[HSE06 hybrid DFT] Hf₇O₁₆Sr₂ (R3̄): ε_inf = 3.99, optical refractive index = 2.00, optical birefringence = 0.026, sub-bandgap reflectance = 0.111, optical polarizability = 37.3 Å³ per formula unit
[r2SCAN+rVV10 and r2SCAN] Sr2ZnAsP (Cmc21): elastic constant C11 = 114 GPa, elastic constant C12 = 32.8 GPa, elastic constant C13 = 31.3 GPa, elastic constant C22 = 76.4 GPa, elastic constant C23 = 36.9 GPa, elastic constant C33 = 74.0 GPa